Simulation summary

r²SCAN predicts that an unsupported Ø 0.79 nm nanowire with [010] axial orientation, made of Ru₂Si (space group Pnma, No. 62) (modeled as a periodic Ru₁₀Si₅ cell of 15 atoms) (remark: magnetic here, unlike the bulk, perhaps spuriously) has a mean change in bond length after relaxation, relative to the as-cut structure of -2.4 % and a maximum transverse internuclear separation d_max in the wire of 7.3 Å.

HSE06 on r²SCAN geometries predicts that BAs (F-43m) at 3.12% Te occupancy of the As site (1.1×10²¹ Te atoms per cm³) (without spin-orbit coupling, periodic arrangement of neutral dopant atoms, undoped bulk r2SCAN cell dimensions) (remark: this method missed its lab check) has a Fermi energy E_F above the valence-band maximum (VBM) of 2.059 eV, an electron Drude effective mass of 0.370 mₑ and an unscreened plasma frequency of 2.06 eV.

optB88-vdW//rev-vdW-DF2 predicts that the gas-to-solid reaction forming one HfSi(s) from HfBr₄(g) and 3 SiH₃N(CH₃)₂(g), with 3 HN(CH₃)₂(g), 2 SiBr₂(g) and 3 H₂(g) as by-products (remark: this method missed its lab check, putting depositions too far uphill) has an electronic reaction energy ΔE_r of 4.53 eV, a Δ_rG at 200 °C, p_i = 1 bar for every gas of 2.14 eV, a Δ_rG at 300 °C, p_i = 1 bar for every gas of 1.64 eV and a Δ_rG at 400 °C, p_i = 1 bar for every gas of 1.15 eV.

harmonic transition-state theory on r²SCAN+rVV10//rev-vdW-DF2 gives SiH₂I₂* dissociation to SiH₂I* and I* on the Co/Si-terminated CoSi(100) surface at a preadsorbed Co coverage of 20.5 nm⁻² (A = 1.17 nm²) (remark: the same calculation in rev-vdW-DF2 missed its lab check on clean surfaces' barriers; the energy of spin polarization is rev-vdW-DF2's; an adsorbed state may be short-lived; it may split as it lands; the slab's lower magnetic state isn't used; further bonds break past the saddle) a decadic logarithm of the forward rate coefficient in s⁻¹ at 200 °C of 12.0, a decadic logarithm of the forward rate coefficient in s⁻¹ at 300 °C of 12.1 and a decadic logarithm of the forward rate coefficient in s⁻¹ at 400 °C of 12.2.

r²SCAN+rVV10 gives clean CoSi₂(111) (Si-Co-Si trilayer at the surface) after uptake of 8.2 N/nm² (cell area 1.10 nm²) (remark: a rebuilt layer, which a real surface needn't reach; from a provisional projection) a back-bond strength as mean ICOHP before modification, Si–Co bonds that stay intact at surface Si bonding to 2 added N of -2.11 eV and a mean ICOHP per intact Si–Co back bond in the modified surface, surface Si carrying 2 added N of -2.39 eV.

HSE06 ΔSCF on r²SCAN geometries gives an O atom (of a hydroxyl; neighbours Zn at 2.00 Å (which has 5 O), Zn at 2.03 Å (4 O), Zn at 2.04 Å (3 O); H at 0.996 Å; 1.0 Å from the defect) at interstitial H (charge -1; as a hydroxyl; nearest metals Zn at 2.2 Å, Ga at 2.5 Å, Zn at 2.5 Å, Zn at 2.7 Å and Ga at 3.0 Å) in amorphous Ga-Zn oxide (Ga:Zn = 1:1) (remark: a learned potential made the glass; metals trap two of the electrons; without the cell's charged background, about 0.2 eV higher per unit of positive charge) an O 1s core-level binding energy shift relative to the O average in the defect-free film of -0.01 eV.

LAK on r²SCAN geometries gives a Ga atom (bonded to 4 O at 1.83 to 1.88 Å) (the lower in coupling of 2 such) in amorphous indium gallium oxide with an atomic In:Ga ratio of 1:5 (defect-free, melt-quenched sample 6) (remark: such values missed their lab check; a learned potential made the glass) a C_Q (e²qQ/h) of ⁷¹Ga of 12.9 MHz.

ωB97M-V//r²SCAN+rVV10 predicts that the reaction O-GaEt2* + H2O → O-GaEt(OH)* + C2H6 (co-reactant's ligand exchange; following O-H* + GaEt3 → O-GaEt2* + C2H6; the grafted Ga is bonded to one O and one OH of the surface) on hydroxylated bixbyite In2O3(111), with 3.4 bridging OH per nm² (1.78 nm² cell) (remark: not checked against measurements) has an E_ads before reaction (negative = bound) of -1.09 eV, an energy of reaction between isolated reactants and isolated products of -0.77 eV, an E_rxn at the most stable site found (separated products vs. separated reactants) of -1.11 eV, a reaction energy excluding product desorption (separated reactants to adsorbed products) of -1.10 eV and a ΔE_des of the gaseous product of 0.33 eV.